{"formula": "Mn2Rh3Ge", "sg": "P-3m1, trigonal", "xc": "PBEsol+DMFT", "calculated band gap [eV]": 0.00}